Computed values

BeSiP2 [I-42d] by r2SCAN meta-GGA -> ωLO,max 617 cm^-1
Nb₃CuO₈ [P2₁/c] by r2SCAN meta-GGA -> ωLO,max 849 cm^-1
zirconium diselenide [P6₃mc] by r2SCAN and r2SCAN+rVV10 -> ωLO,max 263 cm^-1
iron(II) ultraphosphate [P1̄] by r2SCAN+U and HSE06 -> ωLO,max 1375 cm^-1
SrSi₆N₈ [Imm2] by r2SCAN meta-GGA -> ωLO,max 1177 cm^-1
CuCa₂NSe [P4/mmm] by r2SCAN meta-GGA -> ωLO,max 732 cm^-1
ordered BeGeAs₁.₅P₀.₅ [C2] by r2SCAN meta-GGA -> ωLO,max 579 cm^-1
PtErSb [F4̄3m] by r2SCAN meta-GGA -> ωLO,max 152 cm^-1